(201)-oriented Ca<sub>8</sub>Ga<sub>2</sub>Al surface in No. 12, Ca termination above 2 Ca; DFT (r2SCAN); outward displacement of the outermost Ca atoms relative to the slab centre: 0.12 Å
AgInS<sub>2</sub> (AIS) in No. 33, Ag interstitial; r2SCAN with HSE06 band edges; transition level ε(+/0) measured from the VBM: 1.58 eV; transition level ε(+/0) measured down from the CBM: 0.02 eV
(0001)-oriented NiPdO<sub>3</sub> surface in No. 148, Ni termination above 3 O, from the bulk band edges; hybrid DFT (HSE06); ionization potential: 6.62 eV
coccinite (mercury(II) iodide), (114) face, I termination above Hg; r2SCAN+rVV10; E<sub>surf</sub>: 0.21 J m⁻²
(001)-oriented C<sub>4</sub>H<sub>16</sub>Ga<sub>2</sub>MnN<sub>4</sub>S<sub>4</sub> surface in No. 15, half a plane of S termination above 2 H, from the bulk band edges; r2SCAN+rVV10; ionization potential: 5.48 eV
Ca3Al2P4 in C2/c, interstitial Al; r2SCAN with HSE06 band edges; emission FWHM at 300 K for hole capture in charge state +2: 0.29 eV
(31-3)-oriented Sc<sub>3</sub>Au<sub>2</sub>Ga<sub>4</sub> surface in No. 12, Sc<sub>3</sub>Au<sub>2</sub>Ga<sub>4</sub> termination above Sc<sub>3</sub>Au<sub>2</sub>Ga<sub>4</sub>; DFT (r2SCAN); outward displacement of the outermost Sc atoms relative to the slab centre: -0.12 Å; outward displacement of the outermost Au atoms relative to the slab centre: -0.05 Å
FeSb<sub>2</sub> (iron diantimonide) in No. 58, (110) face, Sb termination above Sb and 2 Fe; DFT (r2SCAN); mean in-plane tensile surface stress: 1.6 N/m
(100)-oriented CaCu<sub>3</sub>O<sub>4</sub> surface in No. 223, half a plane of CaCu<sub>2</sub> termination above CuO<sub>4</sub>, from the bulk band edges; hybrid DFT (HSE06); ionization potential: 3.68 eV
CoPt3O6 in Cmmm, (021) surface, ending in 2 O over O, from the bulk band edges; hybrid DFT (HSE06); E<sub>vac</sub> − E<sub>CBM</sub>: 4.65 eV
MgZn<sub>2</sub>Se<sub>3</sub> in No. 9, Se-on-Zn antisite, site 4a at 0.0 0.42 0.0; r2SCAN with HSE06 band edges; transition level ε(2+/+) measured from the VBM: 0.32 eV; transition level ε(2+/+) measured down from the CBM: 2.46 eV; transition level ε(+/0) measured from the VBM: 0.70 eV; transition level ε(+/0) measured down from the CBM: 2.08 eV; transition level ε(0/-) measured from the VBM: 1.89 eV; transition level ε(0/-) measured down from the CBM: 0.89 eV
Mg4Te3S in Pmn21; r2SCAN+rVV10 with HSE06 band edges; E<sub>C</sub> − E<sub>F</sub> at the n-type dopability limit: -0.18 eV
(1 0 1) Cs2PdI2Br4 surface in I4/mmm, #139, half a layer of I termination above Cs, from the bulk band edges; r2SCAN+rVV10; ionization potential: 5.68 eV
(103)-oriented LuCu<sub>2</sub>Si<sub>2</sub> surface in No. 139, Cu termination above Si; DFT (r2SCAN); E<sub>surf</sub>: 1.45 J m⁻²
Hf<sub>7</sub>ZrO<sub>16</sub> in No. 2, Zr interstitial; r2SCAN with HSE06 band edges (remark: further charges may be stable); emission FWHM at 300 K for hole capture in charge state +3: 0.62 eV
alpha-aluminium arsenate, H in an interstitial position, in the growth that favours it most; r2SCAN with HSE06 band edges; formation energy with the Fermi level at midgap: 0.99 eV
MgAl2O4 spinel in Fd-3m, interstitial H; r2SCAN with HSE06 band edges; transition level ε(+/-) measured from the VBM: 5.07 eV; transition level ε(+/-) measured down from the CBM: 2.11 eV
Ba<sub>3</sub>ZnON<sub>2</sub> in No. 123, H in an interstitial position; hybrid DFT (HSE06); transition level ε(+/0) measured from the VBM: 1.29 eV; transition level ε(+/0) measured down from the CBM: 0.00 eV
Hf<sub>2</sub>ON<sub>2</sub> in No. 139, neutral vacant O site, O-rich; DFT (r2SCAN); unrelaxed defect formation energy: 6.81 eV; change in net magnetic moment: 0.0 Bohr magnetons
CaCN<sub>2</sub> (calcium cyanamide) in No. 166, vacant N site; r2SCAN with HSE06 band edges; E<sub>ZPL</sub> (hole capture, initial charge 0): 3.68 eV; Franck-Condon shift d<sub>FC</sub> for capture of a hole by a center of charge 0: 1.09 eV; mean phonon energy ħω for hole capture at q = 0: 119 meV; ΔE<sub>b</sub> (classical, nonradiative hole capture, q = 0): 1.53 eV; photoluminescence peak energy for radiative recombination of a valence-band hole with the defect in charge state 0: 2.59 eV; emission FWHM at 300 K for hole capture in charge state 0: 0.86 eV
BaZrO<sub>3</sub> (BZO) in No. 167, Dy replacing Ba, in the growth that favours it most; r2SCAN with HSE06 band edges (remark: further charges may be stable); formation energy E<sub>f</sub> of the defect with charge +1 for a Fermi level at the top of the valence band: -2.71 eV; formation energy E<sub>f</sub> of the defect with charge 0 for a Fermi level at the top of the valence band: 1.99 eV
(10-12)-oriented SrAg<sub>2</sub>Te<sub>2</sub> surface in No. 164, Te termination above Ag; r2SCAN+rVV10; E<sub>surf</sub>: 0.41 J m⁻²
CrTaF<sub>6</sub> in No. 139; DFT (r2SCAN); magnitude of the Cr spin magnetic moment with spin-orbit coupling: 3.09 Bohr magnetons; magnitude of the Ta spin magnetic moment with spin-orbit coupling: 0.37 Bohr magnetons
SiC, F migration by the interstitial mechanism, 4H, charge +1; RPA+ on r2SCAN's orbitals (remark: r2SCAN's gap at that k-point is only 0.31 eV in one structure, and the RPA is unsure at small gaps; this method missed its lab check); migration barrier in the (0 0 1) plane: 1.74 eV
cubic indium germanate, F replacing O, site 48f at 0.42 0.12 0.12, in the growth that favours it most; r2SCAN with HSE06 band edges (remark: further charges may be stable); formation energy E<sub>f</sub> of the defect with charge +1 for a Fermi level at the top of the valence band: -2.74 eV; formation energy E<sub>f</sub> of the defect with charge 0 for a Fermi level at the top of the valence band: 0.34 eV
BaSr<sub>3</sub>O<sub>4</sub> in No. 65, Sr interstitial; r2SCAN with HSE06 band edges (remark: further charges may be stable); number of unpaired electrons (q = +2): 0.00; number of unpaired electrons (q = +1): 1
zinc-blende indium(III) phosphide in No. 216, vacancy–Si defect pair (Va<sub>P</sub>–Si<sub>In</sub>); hybrid DFT (HSE06); pair binding energy for Si<sub>In</sub>[+] + Va<sub>P</sub>[2+] → (Si<sub>In</sub>-Va<sub>P</sub>)[3+] (energy released on pairing): -0.60 eV; pair binding energy for Si<sub>In</sub>[+] + Va<sub>P</sub>[+] → (Si<sub>In</sub>-Va<sub>P</sub>)[2+] (energy released on pairing): -0.53 eV; pair binding energy for Si<sub>In</sub>[+] + Va<sub>P</sub>[0] → (Si<sub>In</sub>-Va<sub>P</sub>)[+] (energy released on pairing): 0.00 eV; pair binding energy for Si<sub>In</sub>[+] + Va<sub>P</sub>[-] → (Si<sub>In</sub>-Va<sub>P</sub>)[0] (energy released on pairing): 0.18 eV
(101)-oriented Hf<sub>2</sub>Cd surface in No. 139, half a plane of Cd termination above Hf; DFT (r2SCAN); outward displacement of the outermost Cd atoms relative to the slab centre: -0.11 Å
chalcopyrite CuBSe2 in I-42d, Mg on Cu's site, in the growth that favours it most; r2SCAN with HSE06 band edges; formation energy with the Fermi level at midgap: 1.89 eV
Mg2CdTe3 in Cc, Li on Mg's site, site 4a at 0.0 0.25 0.5, in the growth that favours it most; r2SCAN+rVV10 with HSE06 band edges (remark: further charges may be stable); formation energy with the Fermi level at midgap: 0.20 eV
(111)-oriented antiperovskite Co<sub>3</sub>CuN surface, half a plane of N termination above Co<sub>3</sub>Cu; DFT (r2SCAN); E<sub>surf</sub>: 1.99 J m⁻²
BiSb<sub>7</sub>Te<sub>12</sub> in No. 12, Pb replacing Bi; hybrid DFT (HSE06); transition level ε(0/-) measured from the VBM: 0.00 eV; transition level ε(0/-) measured down from the CBM: 0.48 eV